Computed values

Compound & System & Theory & r_min(Al–N), leaving ligand, reactant [Å] & Longest Al-N bond length to the leaving ligand in the reactant [Å] & Total Mayer-Wiberg bond order to the leaving ligand & Atoms-in-molecules (AIM) charge on the leaving ligand in the reactant [e] & Electronic bond dissociation energy without fragment relaxation [kJ/mol] \\
\hline
the gas-phase reaction Al(Me-amd)3 → Al(Me-amd)2 + Me-amd & Me-amd: N,N'-dimethylacetamidinato & PBE0-D3(BJ) & 1.988 & 1.991 & 0.86 & -0.84 & 495 \\